Calculated properties

r2SCAN+rVV10 gives Y3Sc2AlN6 in C2/m a V/N of 12 Å^3/atom.